PBEsol ΔSCF on r²SCAN+rVV10 geometries predicts that a Ga atom (bonded to 3 C, and to N of the surface) of intact adsorbed GaMe3 on amorphous Si3N4 surface bearing 4.3 F nm⁻² and 4.3 NH nm⁻² (surface coverage 0.86 nm⁻²) (remark: not checked against measurements; one small patch, and a learned potential made the glass; the surface is metastable, as it has a lower form) has a shift in gallium 2p3/2 core-electron binding energy (ΔCEBE) from Ga bonded to 3 C in the free Ga(CH₃)₃ molecule of -2.24 eV.

HSE06 ΔSCF on r²SCAN+rVV10 geometries predicts that a surface Ga atom (bonded to 3 O, and to N of the adsorbate; level with the adsorbate-free surface's top heavy atom) beside reacted SiH3(NiPr2) (split into C6H16NSi (on Ga and O) and H (on Ga)) on beta-Ga2O3 (010) (clean surface) (surface coverage 0.73 nm⁻²) (remark: its lab check passed, but had no case like this; the surface is metastable, as it has a lower form; other products may be lower) has a Ga 2p3/2 binding energy shift relative to the substrate peak of 0.58 eV.

PBEsol ΔSCF on r²SCAN+rVV10 geometries predicts that a Ga atom (in CH5GaN; bonded to N and C, and to 2 O of the surface) of the adsorbed product of the step O-GaMe2* + NH3 → O-GaMe(NH2)* + CH4 (earlier: GaMe3 binds at O-H and loses Me as CH4) on SiO2(101) (α-cristobalite, single SiOH: 4.9 nm⁻²) (surface coverage 0.61 nm⁻²) (remark: not checked against measurements; the product may have lower forms) has a shift in gallium 2p3/2 core-electron binding energy (ΔCEBE) from Ga bonded to 3 C in the free Ga(CH₃)₃ molecule of 0.44 eV.

HSE06 ΔSCF on r²SCAN+rVV10 geometries predicts that a surface Ga atom (bonded to 3 As, and to Cl of the adsorbate; 0.6 Å below the adsorbate-free surface's top heavy atom) beside intact adsorbed Cl2 on clean (110) surface of GaAs (surface coverage 0.74 nm⁻²) (remark: its lab check passed, but had no case like this; at best metastable, as a reacted form is lower) has a Ga 2p3/2 binding energy shift relative to the substrate peak of 0.31 eV.

PBEsol ΔSCF on r²SCAN+rVV10 geometries gives a surface Ga atom (bonded to 3 N, and to O of the adsorbate; 0.1 Å below the adsorbate-free surface's top heavy atom) beside intact adsorbed H2O2 on clean (10-10) surface of GaN (surface coverage 1.01 nm⁻²) (remark: its lab check passed, but had no case like this; at best metastable, as a reacted form is lower) a Ga 2p3/2 binding energy shift relative to the substrate peak of 0.44 eV.